{"compound": "Si(001) 2x1 (rest of the surface covered with H)", "system": "reaction F* + H* → HF(g) (recombinative desorption) at facing atoms of two dimer rows (Si-F and Si-H), 2.36 nm² cell", "method": "rev-vdW-DF2//r²SCAN+rVV10", "remark": "not checked against measurements", "reaction energy (to the separated products) [eV]": 3.28, "reaction energy (to the adsorbed products, before desorption) [eV]": 2.97, "desorption energy of the gaseous product [eV]": 0.31}
{"compound": "Zr₂Al₂O₇ in the amorphous state", "system": "reaction Al-O + H2 → Al-H + H-O of one molecule with one Al-O bond, at one 1.86 Å bond picked for a low transition state, with the attacked Al bonded to 5 O, and the leaving O to 2 Al and 2 Zr at angles of 90°, 132° and 140° to the bond", "method": "PBE0-D3(BJ) on r²SCAN+rVV10 geometries", "remark": "the same calculation in r2SCAN+rVV10 missed its lab check on reaction energies; a learned potential made the glass; other bonds change too; the search is unsure in glasses with a metal", "reaction energy (from the free gas and the empty glass, negative if favourable) [eV]": 0.55}